Calculated properties

| Compound | Space group | Method | E_form [eV/atom] |
|---|---|---|---|
| CsBa₂PCl₂ | P-6m2 | LAK | -1.99 |